Computed values

Within HISS, the (100) surface of gallium aluminum arsenide (GaAl<sub>2</sub>As<sub>3</sub>) [Pmn2<sub>1</sub>, orthorhombic] (t<sub>film</sub> = 10.0 Å) is found to have an E<sub>vac</sub> − E<sub>CBM</sub> of 4.27 eV.
The (001) surface of Fe-Ni compound Fe<sub>2</sub>Ni<sub>5</sub> [C2/c, monoclinic] (t<sub>film</sub> = 12.7 Å) was studied in DFT-HSE06, where its work function Φ equals 4.02 eV.
zirconium gallium nitride (Zr<sub>3</sub>GaN) [Cmcm, orthorhombic] was studied in DFT (LDA), where its mean density of states in a window of roughly ±0.2 eV centred on E<sub>F</sub> equals 0.617 states/eV per atom.
Within N12, the (11-20) LaRuSbO<sub>6</sub> surface [P312, trigonal] (t<sub>film</sub> = 5.3 Å) is found to have an ionization potential of 5.49 eV.
A neutral C interstitial (C<sub>i</sub>) in Ca-Mg-Y compound CaMg<sub>8</sub>Y<sub>3</sub> [P3m1, trigonal] (36 atoms per supercell, pure elements as reference) was studied in DFT-PBEsol, where its formation enthalpy equals 0.67 eV.
Within DFT-r2SCAN, a neutral Sn vacancy (V<sub>Sn</sub>) in rubidium thorium tin sulfide (Rb<sub>2</sub>ThSnS<sub>4</sub>) [P2/m, monoclinic] (calculated in a cell of 32 atoms) is found to have an average outward relaxation of the first-neighbor shell around the defect of 0.163 angstrom and a greatest distance moved by any host atom of 0.397 angstrom.
Within rev-vdW-DF2, Si substituting for Sb in RhZnSb [F-43m] (1 in 8) is found to have a mean density of states in a window of roughly ±0.4 eV centred on E<sub>F</sub> of 0.548 states/eV per atom.
scandium titanium nitride (ScTiN) [Pnma, orthorhombic] was studied in MS-PBEl (remark: doubtful: it includes the strain energy of another functional's geometry), where its heat of formation equals -1.17 eV atom⁻¹.
Within DFT (LDA), the (010) surface of tungsten aluminum oxide (WAlO<sub>4</sub>) [Cmmm, orthorhombic] (t<sub>film</sub> = 6.6 Å) is found to have a work function Φ of 5.66 eV.
A neutral Mo vacancy (V<sub>Mo</sub>) (site 2 of 3) in Mo-Ni-Cu-Al compound Mo<sub>4</sub>NiCuAl<sub>10</sub> [Pmmm, orthorhombic] (32 atoms per supercell, pure elements as reference) was studied in DFT (LDA) (remark: doubtful: it includes the strain energy of another functional's geometry), where its formation enthalpy equals 2.04 eV.
Within DFT-HSE06, the (0001) surface of Mg<sub>3</sub>Bi<sub>2</sub> (trimagnesium dibismuthide) [R-3c, rhombohedral] (t<sub>film</sub> = 11.5 Å) is found to have a theoretical energy gap of 1.01 eV. In the lab, Mg3Bi2 (amorphous) shows an optical gap of 0.42 eV (film, annealed at 200 K, 40.4 at.% Bi, optical absorption).
P substituting for S in Ta2NbIn2S6 [C2] (1 in 18) was studied in DFT-PBEsol, where its energy of substitution equals 1.59 eV.